hybrid DFT (HSE06) gives beta-manganese(IV) oxide (+1.2% biaxial strain in the (001) plane) a magnetic moment of 0.0 μ_B/atom.
DFT (PBE) gives CsMnCl3 (caesium manganese chloride) (space group R-3m) (+3% uniaxial strain along [1-100]) (remark: not the ground state) a magnetic moment of 1.0 μ_B/atom.
DFT (PBEsol) predicts that LiMn6In3Sb3 (space group P-6m2) has a magnetic moment of 1.0 μ_B/atom.
r2SCAN+rVV10 gives MoSn2Se6 (space group C2/m) (on the lattice of MoSn2S6) a magnetic moment of 0.1 μ_B/atom.